First-principles data

LiAcZr2N4 (Cmcm, #63) by DFT-r2SCAN -> electron effective mass along a 0.23 m0, m_e* along b 0.47 m0, conduction-band effective mass along c 0.63 m0
LiAc3B2O8 (P-3m1, #164) by DFT-r2SCAN -> conduction-band effective mass parallel to the ab plane 0.87 m0, conduction-band effective mass along c 0.96 m0
FrMgI3 (P63/mmc) by r2SCAN+rVV10 -> conduction-band effective mass parallel to the ab plane 0.51 m0, conduction-band effective mass along c 0.39 m0
LiTl3Te2Se6 (C2/m) by r2SCAN+rVV10 -> electron m* at 3° relative to [10−1] 0.080 m0, electron m* at 8° relative to [101] 0.26 m0, m_e* along b 0.28 m0
LiBaCuF6 (P312, #149) by DFT-r2SCAN -> conduction-band effective mass parallel to the ab plane 31 m0, conduction-band effective mass along c 32 m0
KSn2(PO4)3 (R-3) by DFT-r2SCAN -> conduction-band effective mass parallel to the ab plane 0.57 m0, conduction-band effective mass along c 0.51 m0
RbOsH2Cl8 (P-1, #2) by r2SCAN+rVV10 -> electron m* at 22° relative to [10−1] 47 m0, electron m* at 7° relative to [01−1] 48 m0
Li6Fe5O12 (C2, #5) by r2SCAN+U -> electron m* at 20° relative to [10−1] 3.0 m0, m_e* along b 3.9 m0, electron m* at 11° relative to [101] 4.0 m0
Dy2GeO5 (C2/c) by DFT-r2SCAN -> m_n* at 16° to the bc-plane normal 0.42 m0, m_e* along b 0.46 m0, electron effective mass in a direction tilted 16 degrees from the c axis 0.49 m0
TlYBr4 (C2/m, #12) by r2SCAN+rVV10 -> m_e* along b 0.43 m0, electron effective mass along a 1.2 m0
orthorhombic WO2 by r2SCAN+U -> conduction-band effective mass along c 1.7 m0, electron effective mass along a 3.4 m0, m_e* along b 4.1 m0
BeMoN2 (P63mc, #186) by DFT-r2SCAN -> conduction-band effective mass parallel to the ab plane 0.67 m0, conduction-band effective mass along c 0.53 m0
VO2 (P4/ncc) by r2SCAN+U -> conduction-band effective mass parallel to the ab plane 2.8 m0
Ra(OH)Cl·2H2O (P4/nmm, #129) by r2SCAN+rVV10 -> conduction-band effective mass parallel to the ab plane 0.37 m0, conduction-band effective mass along c 0.42 m0
C14H18Cl2N2O2Pd (P21/c, #14) by r2SCAN+rVV10 -> m_e* along b 2.1 m0, electron effective mass along a 9.7 m0
Rb2YUSe4 (P2/m, #10) by r2SCAN+rVV10 -> m_e* along b 0.34 m0, conduction-band effective mass at 6° from the a axis 0.41 m0, m_e* (6° from c*) 0.71 m0